Computed values

When the (113) surface of TiRu2OsAl2 [P4/mmm] is calculated with r²SCAN, the E_ad (intact N2, r2SCAN) is -1.04 eV.
We ran r²SCAN on Ti2Ru5OsAl4(11-20) [P-3m1] and found that its E_ad (intact N2, r2SCAN) is -1.59 eV.